First-principles data

## TbZnSn (space group P63/mmc), (0001) surface, ending in half a plane of Tb over Sn
r2SCAN meta-GGA results
tensile surface stress τ averaged over in-plane directions: -0.4 N/m

## Ba-Pt-Ga compound BaPtGa (space group No. 198), (1 0 0) slab, Pt termination above BaGa
r2SCAN meta-GGA results
tensile surface stress τ averaged over in-plane directions: -0.4 N/m

## gray As (space group R-3m), (01-12) surface, ending in As over As
r²SCAN+rVV10 results
tensile surface stress τ averaged over in-plane directions: -0.3 N/m

## As1 F7 Pb1(1 0 1) slab (space group No. 2), F termination above Pb and F
r²SCAN+rVV10 results
tensile surface stress τ averaged over in-plane directions: 0.2 N/m

## SrGa2Sb2O7 (space group R32), (0001) surface, ending in half a plane of Sr over 3 O
r2SCAN meta-GGA results
tensile surface stress τ averaged over in-plane directions: -2.0 N/m

## strontium cobalt nitride (Sr2CoN2) (space group No. 139), (0 0 1) slab, Sr termination above N
r2SCAN meta-GGA results
tensile surface stress τ averaged over in-plane directions: 2.3 N/m

## magnesium palladium arsenide (MgPd5As) (space group No. 123), (1 1 2) slab, 2 Pd termination above MgPdAs
r2SCAN meta-GGA results
tensile surface stress τ averaged over in-plane directions: 1.5 N/m

## calcium iron oxide (Ca2Fe3O8) (space group No. 2), (-1 1 1) slab, O termination above O and O
r²SCAN+U results
tensile surface stress τ averaged over in-plane directions: 1.2 N/m